{"compound": "short-circuited Pt(111)/Hf0.5Zr0.5O2(111)/Pt(111) capacitor with the film in the ferroelectric Pca2_1 phase", "system": "6 cation planes thick, ordered alloy, fcc Pt strained to fit the film, abrupt single-domain model, polarization counted from cubic fluorite, with 1 O added for each outermost cation at its top interface, polarized away from the top interface", "method": "PBEsol on r2SCAN+rVV10 geometries", "remark": "not checked against measurements; an electrode reconstructed; an electrode reconstructed in the reference capacitor", "Φn(top interface) − Φn(stoichiometric top interface) [eV]": 0.58}